Calculations on a neutral Pt monovacancy in Ru3PtGa4 (space group R-3m, No. 166) (32-atom supercell) with HSE12 yield an average DOS within approximately ±0.4 eV of the Fermi level of 0.214 states/eV per atom. With WC, we obtain for Fe2TlSe2 (space group I4/mmm, No. 139) an average DOS within approximately ±0.4 eV of the Fermi level of 0.706 states/eV per atom, a spin polarisation in the vicinity of the Fermi level of -33.10 % and a largest on-site spin moment of 2.925 μB. With BEEF-vdW, we obtain for a neutral Ru antisite on the Hf site (site 2 of 3) in Hf5ZrRu6 (space group Cmmm, No. 65) (36-atom supercell) an average DOS within approximately ±0.4 eV of the Fermi level of 0.445 states/eV per atom. With rev-vdW-DF2, we obtain for a neutral S vacancy (next to 3 Ta) in TaSn3S2Se6 (space group P3m1) (36-atom cell) an average DOS within approximately ±0.4 eV of the Fermi level of 0.208 states/eV per atom.